DFT results

RbCaZnF6 in Imma, no. 74 / r2SCAN meta-GGA / ΔHf -2.96 eV/atom
CsBiCl14 in P1, no. 1 / r2SCAN+rVV10 / ΔHf -0.69 eV/atom
Sc4Hf3O12 in P1, no. 1 / r2SCAN meta-GGA / ΔHf -3.82 eV/atom
CaAc2PtO6 in P21/c / r2SCAN meta-GGA / ΔHf -2.78 eV/atom
Cs3Rb2CeF9 in P-3m1, no. 164 / r2SCAN meta-GGA / ΔHf -3.27 eV/atom
La3RuI3 in P2_1/m, no. 11 / r2SCAN+rVV10 / ΔHf -1.27 eV/atom
Mn6Rh5Pt in Immm, no. 71 / r2SCAN meta-GGA / ΔHf -0.47 eV/atom
Bi2ZrF11 in Ibam / r2SCAN meta-GGA / ΔHf -2.90 eV/atom
Rb2AuF4 in P4/mmm, no. 123 / r2SCAN meta-GGA / ΔHf -2.16 eV/atom
Mo12P7 in P-6, no. 174 / r2SCAN meta-GGA / ΔHf -0.44 eV/atom
Ca2AgZn6 in Fm-3m, no. 225 / r2SCAN meta-GGA / ΔHf -0.16 eV/atom
Fe5Co in P4/mmm, no. 123 / r2SCAN meta-GGA / ΔHf -0.09 eV/atom
MgMn5Pd6 in Cmmm, no. 65 / r2SCAN meta-GGA / ΔHf -0.56 eV/atom
V3FeRh4 in Pmc21 / r2SCAN meta-GGA / ΔHf -0.39 eV/atom
Tb4Zn5Ge6 in Cmc2_1, no. 36 / r2SCAN meta-GGA / ΔHf -0.56 eV/atom
Y5Ir2Zn in I4/mcm, no. 140 / r2SCAN meta-GGA / ΔHf -0.64 eV/atom